DFT results

DFT-r2SCAN run on monoclinic Ag2NiRhO4 [No. 10] finished: asymptotic Curie temperature = -30 K, spin-wave stiffness = 792 meV Å², exchange stiffness = 3.2 pJ/m
DFT-r2SCAN run on orthorhombic PtIn3 [No. 62] finished: platinum electric field gradient (Vzz) = -2.75 ×10²¹ V/m², platinum electric field gradient (EFG) asymmetry parameter = 0.72